Computed values

## (010)-oriented InGaNAs surface [Cm, #8], 3.7 Å thick
r²SCAN results
ionization potential: 5.45 eV

## (010)-oriented AgBi2O3F surface [P21/m, #11], 3.5 Å thick
HSE06 results
ionization potential: 5.94 eV

## (110)-oriented Si2CGe surface [Fmm2, #42], 13.0 Å thick
BEEF-vdW results
ionization potential: 4.94 eV

## (11-20)-oriented HgGaSbTe surface [R3m, #160], 11.1 Å thick
LDA results
ionization potential: 4.98 eV

## (001)-oriented rock salt strontium sulphide surface [Fm-3m, #225], 12.0 Å thick
r²SCAN results
ionization potential: 4.74 eV

## (010)-oriented IrSiTe surface [P21/c, #14], 12.5 Å thick
HSEsol results
ionization potential: 5.30 eV

## CeH2P2O6 [P-3m1, #164], atomically thin sheet, N = 2 layers
HISS results
ionization potential: 8.48 eV

## (010)-oriented BiAs3Se6 surface [P21/m, #11], 5.7 Å thick
WC results
ionization potential: 5.04 eV